First-principles data

InGaZnO4 in the amorphous phase, In atom (neighbours O at 2.06, 2.10, 2.18, 2.21 and 2.24 Å; nearest metal Ga at 3.13 Å; 5.1 Å from the defect) at an O vacancy holding two H (charge +1; as one H on metal and a hydroxyl; the missing O was bonded to 1 In and 2 Ga; nearest metals Ga at 2.0 Å, Ga at 2.2 Å, In at 2.3 Å, Zn at 2.9 Å and Zn at 3.0 Å); LAK on r2SCAN geometries (remark: not checked against measurements; a learned potential made the glass; it may ionize in a larger cell; the isotropic part lacks core polarization; this form is never the stable one in HSE06); ¹¹⁵In hyperfine tensor average (Axx + Ayy + Azz)/3: 243 MHz; weakest principal hyperfine coupling to the indium-115 nucleus: 240 MHz; intermediate-magnitude principal value of the ¹¹⁵In hyperfine tensor: 240 MHz; ¹¹⁵In hyperfine coupling tensor principal component (largest in magnitude): 249 MHz